Computed values

r2SCAN + spin-orbit coupling predicts that conduction-band electrons in monoclinic NbS4 (space group C2/c) (remark: The undoped crystal's own electrons and holes change the coefficient by 10 μV/K or more up to 10¹⁸ per cm³ at 900 K, and the second set's often at heavier doping and lower temperature too. Those values hang on the gap, and on giving electrons and holes the same relaxation time. r2SCAN usually makes a gap too narrow) has a Seebeck coefficient at 900 K (doping 1e+18 per cm³) of -481 μV/K, a Seebeck coefficient at 900 K (doping 1e+19 per cm³) of -533 μV/K, a Seebeck coefficient at 900 K (doping 1e+20 per cm³) of -340 μV/K and a Seebeck coefficient at 900 K (doping 1e+21 per cm³) of -156 μV/K.
HSE06 + spin-orbit coupling predicts that electrons in NaTi2(PO4)3 (space group R-3c) (remark: The electrons are so heavy that they may hop rather than move in bands, which the calculation assumes) has a Seebeck coefficient at 900 K (doping 1e+18 per cm³) of -869 μV/K, a Seebeck coefficient at 900 K (doping 1e+19 per cm³) of -671 μV/K, a Seebeck coefficient at 900 K (doping 1e+20 per cm³) of -473 μV/K and a Seebeck coefficient at 900 K (doping 1e+21 per cm³) of -277 μV/K.
HSE06 + spin-orbit coupling gives p-type carriers in rock-salt scandium phosphide a Seebeck coefficient at 900 K (doping 1e+18 per cm³) of -13 μV/K, a Seebeck coefficient at 900 K (doping 1e+19 per cm³) of -13 μV/K, a Seebeck coefficient at 900 K (doping 1e+20 per cm³) of -11 μV/K and a Seebeck coefficient at 900 K (doping 1e+21 per cm³) of 7 μV/K.
r2SCAN + spin-orbit coupling predicts that p-type carriers in monoclinic cesium persulfate (space group P21/c) (remark: The holes are so heavy that they may hop rather than move in bands, which the calculation assumes) has a Seebeck coefficient at 900 K (doping 1e+18 per cm³) of 890 μV/K, a Seebeck coefficient at 900 K (doping 1e+19 per cm³) of 692 μV/K, a Seebeck coefficient at 900 K (doping 1e+20 per cm³) of 493 μV/K and a Seebeck coefficient at 900 K (doping 1e+21 per cm³) of 295 μV/K.
r2SCAN + spin-orbit coupling predicts that conduction-band electrons in monoclinic Cu2K2GeS4 (space group P2/c) has a Seebeck coefficient at 900 K (doping 1e+18 per cm³) of -632 μV/K, a Seebeck coefficient at 900 K (doping 1e+19 per cm³) of -435 μV/K, a Seebeck coefficient at 900 K (doping 1e+20 per cm³) of -251 μV/K and a Seebeck coefficient at 900 K (doping 1e+21 per cm³) of -112 μV/K.
r2SCAN + spin-orbit coupling gives p-type carriers in trigonal AlIn2F9 (space group P321) a Seebeck coefficient at 900 K (doping 1e+18 per cm³) of 885 μV/K, a Seebeck coefficient at 900 K (doping 1e+19 per cm³) of 686 μV/K, a Seebeck coefficient at 900 K (doping 1e+20 per cm³) of 488 μV/K and a Seebeck coefficient at 900 K (doping 1e+21 per cm³) of 289 μV/K.
HSE gives conduction-band electrons in rhombohedral NdNaSe2 (space group R-3m) a Seebeck coefficient at 900 K (doping 1e+18 per cm³) of -660 μV/K, a Seebeck coefficient at 900 K (doping 1e+19 per cm³) of -462 μV/K, a Seebeck coefficient at 900 K (doping 1e+20 per cm³) of -268 μV/K and a Seebeck coefficient at 900 K (doping 1e+21 per cm³) of -106 μV/K.
r2SCAN + spin-orbit coupling gives p-type carriers in rhombohedral lithium chromate (space group R-3) (remark: The holes are so heavy that they may hop rather than move in bands, which the calculation assumes) a Seebeck coefficient at 900 K (doping 1e+18 per cm³) of 858 μV/K, a Seebeck coefficient at 900 K (doping 1e+19 per cm³) of 660 μV/K, a Seebeck coefficient at 900 K (doping 1e+20 per cm³) of 461 μV/K and a Seebeck coefficient at 900 K (doping 1e+21 per cm³) of 262 μV/K.
HSE06 + spin-orbit coupling predicts that holes in AgHg2InS4 (space group I-42m) has a Seebeck coefficient at 900 K (doping 1e+18 per cm³) of 612 μV/K, a Seebeck coefficient at 900 K (doping 1e+19 per cm³) of 522 μV/K, a Seebeck coefficient at 900 K (doping 1e+20 per cm³) of 328 μV/K and a Seebeck coefficient at 900 K (doping 1e+21 per cm³) of 150 μV/K.
r2SCAN + spin-orbit coupling predicts that conduction-band electrons in orthorhombic AlPSe2S2 (space group P222) has a Seebeck coefficient at 900 K (doping 1e+18 per cm³) of -707 μV/K, a Seebeck coefficient at 900 K (doping 1e+19 per cm³) of -508 μV/K, a Seebeck coefficient at 900 K (doping 1e+20 per cm³) of -312 μV/K and a Seebeck coefficient at 900 K (doping 1e+21 per cm³) of -122 μV/K.
r2SCAN + spin-orbit coupling gives holes in Sr(ClO3)2 (space group Fdd2) (remark: The holes are so heavy that they may hop rather than move in bands, which the calculation assumes) a Seebeck coefficient at 900 K (doping 1e+18 per cm³) of 857 μV/K, a Seebeck coefficient at 900 K (doping 1e+19 per cm³) of 658 μV/K, a Seebeck coefficient at 900 K (doping 1e+20 per cm³) of 460 μV/K and a Seebeck coefficient at 900 K (doping 1e+21 per cm³) of 260 μV/K.
HSE06 + spin-orbit coupling predicts that p-type carriers in monoclinic GaZnAgS3 (space group Cm) has a Seebeck coefficient at 900 K (doping 1e+18 per cm³) of 704 μV/K, a Seebeck coefficient at 900 K (doping 1e+19 per cm³) of 506 μV/K, a Seebeck coefficient at 900 K (doping 1e+20 per cm³) of 308 μV/K and a Seebeck coefficient at 900 K (doping 1e+21 per cm³) of 116 μV/K.
HSE06 + spin-orbit coupling gives holes in K2NiF4-type Ca2GeO4 (space group I4/mmm) a Seebeck coefficient at 900 K (doping 1e+18 per cm³) of 773 μV/K, a Seebeck coefficient at 900 K (doping 1e+19 per cm³) of 575 μV/K, a Seebeck coefficient at 900 K (doping 1e+20 per cm³) of 378 μV/K and a Seebeck coefficient at 900 K (doping 1e+21 per cm³) of 190 μV/K.
r2SCAN + spin-orbit coupling gives p-type carriers in orthorhombic LaAsTe (space group Pnma) (remark: The undoped crystal's own electrons and holes change the coefficient by 10 μV/K or more up to 10¹⁸ per cm³ at 300 K, up to 10¹⁹ at 600 K and up to 10²⁰ at 900 K, and the second set's often at heavier doping and lower temperature too. Those values hang on the gap, and on giving electrons and holes the same relaxation time. r2SCAN usually makes a gap too narrow. HSE06 gives these bands a gap of 0.39 eV) a Seebeck coefficient at 900 K (doping 1e+18 per cm³) of 0 μV/K, a Seebeck coefficient at 900 K (doping 1e+19 per cm³) of 44 μV/K, a Seebeck coefficient at 900 K (doping 1e+20 per cm³) of 196 μV/K and a Seebeck coefficient at 900 K (doping 1e+21 per cm³) of 72 μV/K.
r2SCAN + spin-orbit coupling predicts that electrons in BN (space group Fmm2) has a Seebeck coefficient at 900 K (doping 1e+18 per cm³) of -595 μV/K, a Seebeck coefficient at 900 K (doping 1e+19 per cm³) of -397 μV/K, a Seebeck coefficient at 900 K (doping 1e+20 per cm³) of -208 μV/K and a Seebeck coefficient at 900 K (doping 1e+21 per cm³) of -72 μV/K.
r2SCAN + spin-orbit coupling gives conduction-band electrons in WC-type niobium nitride (remark: The undoped crystal's own electrons and holes change the coefficient by 10 μV/K or more up to 10²¹ per cm³ at 300 K, up to 10²¹ at 600 K and up to 10²¹ at 900 K, and the second set's often at heavier doping and lower temperature too. Those values, of which some even have their sign reversed, hang on the overlap, and on giving electrons and holes the same relaxation time. r2SCAN can close a real gap. HSE06 gives these bands no gap) a Seebeck coefficient at 900 K (doping 1e+18 per cm³) of 61 μV/K, a Seebeck coefficient at 900 K (doping 1e+19 per cm³) of 60 μV/K, a Seebeck coefficient at 900 K (doping 1e+20 per cm³) of 54 μV/K and a Seebeck coefficient at 900 K (doping 1e+21 per cm³) of -26 μV/K.
HSE06 + spin-orbit coupling predicts that conduction-band electrons in cubic Ga7InSb8 (space group F-43m) has a Seebeck coefficient at 900 K (doping 1e+18 per cm³) of -279 μV/K, a Seebeck coefficient at 900 K (doping 1e+19 per cm³) of -244 μV/K and a Seebeck coefficient at 900 K (doping 1e+20 per cm³) of -171 μV/K.
HSE gives conduction-band electrons in trigonal Rb3ErP2O8 (space group P-3m1) a Seebeck coefficient at 900 K (doping 1e+18 per cm³) of -535 μV/K, a Seebeck coefficient at 900 K (doping 1e+19 per cm³) of -339 μV/K and a Seebeck coefficient at 900 K (doping 1e+20 per cm³) of -157 μV/K.
HSE06 + spin-orbit coupling gives holes in Al5P3S3 (space group Pmm2) a Seebeck coefficient at 900 K (doping 1e+18 per cm³) of 714 μV/K, a Seebeck coefficient at 900 K (doping 1e+19 per cm³) of 515 μV/K, a Seebeck coefficient at 900 K (doping 1e+20 per cm³) of 316 μV/K and a Seebeck coefficient at 900 K (doping 1e+21 per cm³) of 116 μV/K.
HSE06 + spin-orbit coupling predicts that electrons in K2Mg(CO3)2·4H2O (space group P21/c) has a Seebeck coefficient at 900 K (doping 1e+18 per cm³) of -569 μV/K, a Seebeck coefficient at 900 K (doping 1e+19 per cm³) of -371 μV/K and a Seebeck coefficient at 900 K (doping 1e+20 per cm³) of -183 μV/K.
r2SCAN + spin-orbit coupling predicts that conduction-band electrons in cubic Ga7Pt3 (space group Im-3m) (remark: The undoped crystal's own electrons and holes change the coefficient by 10 μV/K or more up to 10²¹ per cm³ at 300 K, up to 10²¹ at 600 K and up to 10²¹ at 900 K, and the second set's often at heavier doping and lower temperature too. Those values, of which some even have their sign reversed, hang on the overlap, and on giving electrons and holes the same relaxation time. HSE06 gives these bands no gap) has a Seebeck coefficient at 900 K (doping 1e+18 per cm³) of -1 μV/K, a Seebeck coefficient at 900 K (doping 1e+19 per cm³) of -1 μV/K, a Seebeck coefficient at 900 K (doping 1e+20 per cm³) of 0 μV/K and a Seebeck coefficient at 900 K (doping 1e+21 per cm³) of 3 μV/K.
HSE06 + spin-orbit coupling gives p-type carriers in tetragonal barium indate (space group P4/mmm) a Seebeck coefficient at 900 K (doping 1e+18 per cm³) of 696 μV/K, a Seebeck coefficient at 900 K (doping 1e+19 per cm³) of 498 μV/K, a Seebeck coefficient at 900 K (doping 1e+20 per cm³) of 300 μV/K and a Seebeck coefficient at 900 K (doping 1e+21 per cm³) of 115 μV/K.
r2SCAN + spin-orbit coupling predicts that p-type carriers in laurionite-type barium hydroxychloride has a Seebeck coefficient at 900 K (doping 1e+18 per cm³) of 850 μV/K, a Seebeck coefficient at 900 K (doping 1e+19 per cm³) of 652 μV/K, a Seebeck coefficient at 900 K (doping 1e+20 per cm³) of 454 μV/K and a Seebeck coefficient at 900 K (doping 1e+21 per cm³) of 256 μV/K.
HSE06 + spin-orbit coupling predicts that conduction-band electrons in monoclinic Bi2SrF8 (space group C2/m) has a Seebeck coefficient at 900 K (doping 1e+18 per cm³) of -808 μV/K, a Seebeck coefficient at 900 K (doping 1e+19 per cm³) of -610 μV/K, a Seebeck coefficient at 900 K (doping 1e+20 per cm³) of -411 μV/K and a Seebeck coefficient at 900 K (doping 1e+21 per cm³) of -211 μV/K.